Computed values

* ordered Mg0.75Cd0.25, slab model of the (111) surface, approximately 8 Å thick, with Bi on the outermost Cd sites: DFT-PBEsol (remark: doubtful) mean density of states in a window of roughly ±0.2 eV centred on E_F 0.337 states/eV per atom